GGA-PBE gives the neutral O vacancy (VO) (site 3 of 4) in HfO4Zr [Pmmn] (48-site supercell, all Δμ = 0 relative to the elemental phases) (remark: doubtful: it includes the strain energy of another functional's geometry) a formation energy E_f of 5.95 eV.